We ran PBEsol on La2Cd2Ge (Cmcm, No. 63) (under uniaxial strain of -0.75% in the [100] direction) and found that its theoretical energy band gap is 0.0 eV.